crystal & space group & system & measured & method & electron affinity [eV] \\
\hline
Ga2Te3 & Cc & (010) surface, ending in GaTe2 over Te, from the bulk band edges & - & HSE06 & 3.82 \\
Mg1 O3 Sn2 & Pnma, No. 62 & (001)-oriented surface, O termination above Sn, from the bulk band edges & - & HSE06 & 3.41 \\
magnesium fluoride (MgF$_2$) & Pbcn, No. 60 & (010)-oriented surface, 2 F termination above Mg, from the bulk band edges & - & HSE06 & 0.81 \\
tellurium (Te) & R$\bar{3}$, No. 148 & (02$\bar{2}$1)-oriented surface, Te termination above Te and Te, from the bulk band edges & Te (P3121): electron affinity 4.6 eV & HSE06 & 3.95 \\
ZnSnF6 & R-3 & (0001) surface, ending in half a plane of Zn over 3 F, from the bulk band edges & - & HSE06 & 5.72 \\
AgCuPO4 & Pbca & (010) surface, ending in AgCuO2 over O, from the bulk band edges & - & r²SCAN & 5.77 \\
Ag2 Ga1 In1 Se2 Te2 & C2, No. 5 & (11$\bar{1}$)-oriented surface, Te termination above In, from the bulk band edges & - & r2SCAN+rVV10 & 4.75 \\
4H-germanium & P6$_3$/mmc, No. 194 & (0001)-oriented surface, Ge termination above Ge, pattern: 1 of 2 that end so, from the bulk band edges & Ge (Fd-3m): electron affinity 4.13 eV (300 K) & HSE06 & 4.18 \\
InAlP2 & P-4m2 & (100) surface, ending in InP over AlP, from the bulk band edges & - & r²SCAN & 3.58 \\
marcasite iron disulfide & Pnnm, No. 58 & (010)-oriented surface, S termination above Fe, from the bulk band edges & - & HSE06 & 3.30 \\
9R-barium manganite & - & (10$\bar{1}$1)-oriented surface, BaO termination above Ba, from the bulk band edges & - & HSE06 & 1.15 \\
beta-strontium cyanamide & - & (11$\bar{2}$0)-oriented surface, SrCN$_2$ termination above SrCN$_2$, from the bulk band edges & - & HSE06 & 0.54 \\
C2 Pt1 Rb2 & P$\bar{3}$m1, No. 164 & (21$\bar{3}$0)-oriented surface, Rb termination above PtC$_2$, from the bulk band edges & - & r²SCAN & 1.41 \\
Y$_2$(CO$_3$)$_2$(C$_2$O$_4$)·2H$_2$O & Cmcm, No. 63 & (010)-oriented surface, a half-occupied layer of O termination above C, from the bulk band edges & - & r2SCAN+rVV10 & 4.32 \\
SnGeO3 & P21/c & (100) surface, ending in O over Ge, from the bulk band edges & - & HSE06 & 3.54 \\
cobalt orthovanadate (Co$_3$V$_2$O$_8$) & Cmc2$_1$, No. 36 & (110)-oriented surface, O termination above a half-occupied layer of O and CoVO, from the bulk band edges & - & r2SCAN+U & 5.07 \\
Li1 Nb13 O33 & C2/m, No. 12 & (001)-oriented surface, a half-occupied layer of LiO$_2$ termination above Nb, from the bulk band edges & - & HSE06 & 2.46 \\
As2 O6 S1 & P2$_1$2$_1$2, No. 18 & (001)-oriented surface, 2 O termination above As$_2$S, from the bulk band edges & - & HSE06 & 2.07 \\
Ca2 Co1 Ir1 O6 & P2$_1$/c, No. 14 & (010)-oriented surface, O termination above O, pattern: 2 of 2 that end so, from the bulk band edges & - & HSE06 & 5.31 \\
CaGeO3 perovskite & Pnma & (010) surface, ending in O over Ge, from the bulk band edges & - & r²SCAN & 4.57 \\
Ba1 Co1 O7 P2 & P$\bar{1}$, No. 2 & (010)-oriented surface, O termination above O and O, from the bulk band edges & - & HSE06 & 2.53 \\
O8 P1 V1 Y2 & I$\bar{4}$m2, No. 119 & (100)-oriented surface, O termination above O and Y$_2$VO$_4$P, from the bulk band edges & - & r²SCAN & 4.41 \\
Cu2 O3 Sr1 & Cmmm, No. 65 & (001)-oriented surface, a half-occupied layer of Sr termination above Cu$_2$O$_3$, from the bulk band edges & - & HSE06 & -0.39 \\
CsFe2Se3 & Cmcm & (010) surface, ending in Cs over Se, from the bulk band edges & - & r2SCAN+rVV10 & 3.38 \\